Simulation summary

ZrNbAlC (space group P63mc) / HSEsol+SOC / density of states within about 0.2 eV of the Fermi level 0.250 states/eV per atom
IrAg3 (space group Pm-3m) / PBEsol (remark: doubtful) / density of states within about 0.2 eV of the Fermi level 0.775 states/eV per atom / mean Fermi velocity 4.289 10⁵ m/s
NiAu2CuSn2 (space group Immm), at 8 GPa / TPSS / density of states within about 0.2 eV of the Fermi level 0.391 states/eV per atom
Sr2Cu (space group Fm-3m), on the lattice of Sr2Rh / PBEsol (remark: doubtful: the average over energy may be far from the value at the Fermi level itself, and can even change the other way) / density of states within about 0.2 eV of the Fermi level 1.048 states/eV per atom
Rh2CdHg3 (space group Cmmm), +3% uniaxial strain along [010], other dimensions held / r2SCAN / density of states within about 0.2 eV of the Fermi level 0.372 states/eV per atom / energy relative to the unstrained cell 6.806 meV/atom / uniaxial stress, positive in tension 3.853 GPa
NiCu5 (space group P2/m) / LDA / density of states within about 0.2 eV of the Fermi level 0.424 states/eV per atom
TiMo5 (space group C2/m) / HISS / density of states within about 0.2 eV of the Fermi level 0.412 states/eV per atom
Pt2Ag (space group P-3m1) / PBEsol / density of states within about 0.2 eV of the Fermi level 1.031 states/eV per atom / mean Fermi velocity 4.470 10⁵ m/s / Drude plasma energy (mean over directions) 7.103 eV / Drude plasma energy (in the basal plane) 7.703 eV / Drude plasma energy (along c) 5.715 eV / resistivity times mean free path, ρλ (mean over directions) 6.119 10⁻¹⁶ Ω m²
Ta3Cr (space group P4/mmm), biaxially strained by -2% in the (100) plane / HSE06 / density of states within about 0.2 eV of the Fermi level 0.866 states/eV per atom / mean Fermi velocity 5.318 10⁵ m/s / energy relative to the unstrained cell 11.99 meV/atom / mean in-plane stress, positive in tension -6.006 GPa
ZnZr (space group P-3m1) / HSE06 / density of states within about 0.2 eV of the Fermi level 0.547 states/eV per atom / mean Fermi velocity 3.835 10⁵ m/s
Eu4PtPd (space group C2/m) / HISS / density of states within about 0.2 eV of the Fermi level 0.376 states/eV per atom / spin polarisation near the Fermi level 6.87 % / largest spin moment on one atom 6.970 μB
W2NiAl3 (space group R-3m), -4.5% uniaxial strain along [0001], other dimensions held / OFR2 / density of states within about 0.2 eV of the Fermi level 0.380 states/eV per atom / energy relative to the unstrained cell 46.50 meV/atom / uniaxial stress, positive in tension -25.26 GPa
WMo2Al (space group P42/mmc) / r²SCAN-L / density of states within about 0.2 eV of the Fermi level 0.456 states/eV per atom
ZrSnS2Se2 (space group Cm) / LDA / density of states within about 0.2 eV of the Fermi level 0.231 states/eV per atom
Zr3TiBi2Sb2 (space group P3m1) / PBEsol / density of states within about 0.2 eV of the Fermi level 0.412 states/eV per atom / shear modulus (Hill average) 44.74 GPa / Young's modulus (Hill average) 116.1 GPa / elastic constant C11 126.7 GPa / elastic constant C12 72.74 GPa / elastic constant C13 81.15 GPa
ordered CdSe0.25Te0.75 (space group R-3m) / TASK / density of states within about 0.2 eV of the Fermi level 0.211 states/eV per atom
CrB-type ScSi, under uniaxial strain of -3% in the [010] direction, other dimensions fixed / PBEsol / density of states within about 0.2 eV of the Fermi level 0.510 states/eV per atom / mean Fermi velocity 4.363 10⁵ m/s / energy relative to the unstrained cell 13.60 meV/atom / uniaxial stress, positive in tension -8.589 GPa
1T-VSe2, biaxially strained by +0.8% in the (0001) plane / rVV10 / density of states within about 0.2 eV of the Fermi level 0.577 states/eV per atom / mean Fermi velocity 2.381 10⁵ m/s / spin polarisation near the Fermi level 21.70 % / largest spin moment on one atom 0.918 μB / energy relative to the unstrained cell 0.649 meV/atom / mean in-plane stress, positive in tension 0.728 GPa
CrB-type NiB, -3% uniaxial deformation along [010] / AM05 / density of states within about 0.2 eV of the Fermi level 0.291 states/eV per atom / mean Fermi velocity 4.430 10⁵ m/s / energy relative to the unstrained cell 9.132 meV/atom / uniaxial stress, positive in tension -12.97 GPa
MgSr2Al7 (space group P-4m2), on the lattice of MgLa2Al7 / WC (remark: doubtful) / density of states within about 0.2 eV of the Fermi level 0.253 states/eV per atom
HfNb3 (space group P4/mmm) / optB88-vdW / density of states within about 0.2 eV of the Fermi level 1.710 states/eV per atom / mean Fermi velocity 4.212 10⁵ m/s
La3O2S (space group P-3m1) / PBEsol / density of states within about 0.2 eV of the Fermi level 0.430 states/eV per atom / shear modulus (Hill average) 59.48 GPa / Young's modulus (Hill average) 152.5 GPa / elastic constant C11 188.1 GPa / elastic constant C12 73.49 GPa / elastic constant C13 87.14 GPa
MoPt2 (space group I4/mmm) / PBEsol / density of states within about 0.2 eV of the Fermi level 0.734 states/eV per atom / mean Fermi velocity 2.306 10⁵ m/s
Lu2In (space group P63/mmc) / optB88-vdW / density of states within about 0.2 eV of the Fermi level 1.188 states/eV per atom
ScVB4 (space group Immm) / r²SCAN+SOC / density of states within about 0.2 eV of the Fermi level 0.178 states/eV per atom
Y2In2S (space group R-3m), biaxially strained by +1% in the (0001) plane / r2SCAN / density of states within about 0.2 eV of the Fermi level 0.590 states/eV per atom / energy relative to the unstrained cell 1.393 meV/atom / mean in-plane stress, positive in tension 0.827 GPa
TaRhPt (space group P63/mmc) / HSE06 / density of states within about 0.2 eV of the Fermi level 0.411 states/eV per atom / shear modulus (Hill average) 69.76 GPa / Young's modulus (Hill average) 192.9 GPa / elastic constant C11 423.2 GPa / elastic constant C12 293.8 GPa / elastic constant C13 136.6 GPa
SrFeRhP2 (space group I-4m2) / HSE06 / density of states within about 0.2 eV of the Fermi level 0.257 states/eV per atom / shear modulus (Hill average) 59.30 GPa / Young's modulus (Hill average) 148.6 GPa / elastic constant C11 245.2 GPa / elastic constant C12 69.65 GPa / elastic constant C13 56.21 GPa
ZrSi2CGe2 (space group Imm2), +3% biaxial strain in the (100) plane / r2SCAN / density of states within about 0.2 eV of the Fermi level 0.277 states/eV per atom / mean in-plane stress, positive in tension 6.332 GPa
CaPdRhP2 (space group I-4m2), in the unit cell of CaPdNiP2 / r2SCAN / density of states within about 0.2 eV of the Fermi level 0.456 states/eV per atom / Drude plasma energy (mean over directions) 4.029 eV / Drude plasma energy (in the basal plane) 3.068 eV / Drude plasma energy (along c) 5.466 eV / resistivity times mean free path, ρλ (mean over directions) 17.37 10⁻¹⁶ Ω m² / resistivity times mean free path, ρλ (in the basal plane) 26.72 10⁻¹⁶ Ω m²
Ti3Mo2Pt (space group P4/mmm) / PBEsol+SOC / density of states within about 0.2 eV of the Fermi level 1.014 states/eV per atom
Hf3Ti2In (space group Cmmm) / PBEsol / density of states within about 0.2 eV of the Fermi level 1.227 states/eV per atom